Simulation summary

Q: What does optB88-vdW on rev-vdW-DF2 geometries give for an ordered monolayer of the thiol C11H24OS (R-SH → RS* + H*, R = 11-hydroxyundecyl, H* on a surface anion) on bare anatase TiO2(101) (5.17 molecules per nm², 2 per cell) (remark: not checked against measurements; protons moved, so the layer isn't quite the equation's product)?
A: The SAM formation energy per molecule vs the unfunctionalized surface and gas-phase precursor (negative if exothermic) is -2.20 eV.

Task: estimate the BEEF-vdW on rev-vdW-DF2 geometries result for an ordered monolayer of the silanetriol C10H7F17O3Si (O-H* + R-Si(OH)3 → O-Si(OH)2R* + H2O, R = 1H,1H,2H,2H-perfluorodecyl) on hydroxylated (0001) surface of α-quartz SiO<sub>2</sub> (geminal silanols, 9.7 OH/nm²) (molecular coverage 2.44 nm⁻², 1 per periodic cell) (remark: not checked against measurements; the silanes aren't cross-linked).
Answer: SAM formation energy per molecule vs the unfunctionalized surface and gas-phase precursor (negative if exothermic) -0.94 eV

Q: What does BEEF-vdW on rev-vdW-DF2 geometries give for an ordered monolayer of the carboxylic acid C13H10O2 (R-COOH → RCOO* + ½ H2, R = biphenyl-4-yl) on bare Cu(111) (3.64 molecules per nm², 1 per cell) (remark: not checked against measurements)?
A: The SAM formation energy per molecule vs the unfunctionalized surface and gas-phase precursor (negative if exothermic) is -0.84 eV and the work function of the surface without the monolayer is 4.99 eV.

Task: estimate the optB88-vdW on rev-vdW-DF2 geometries result for an ordered monolayer of the alkyne C20H38 (R-C≡CH → RCC* + ½ H2, R = octadecyl) on clean molybdenum (110) surface (molecular coverage 3.58 nm⁻², 1 per periodic cell) (remark: not checked against measurements).
Answer: SAM formation energy per molecule vs the unfunctionalized surface and gas-phase precursor (negative if exothermic) -5.31 eV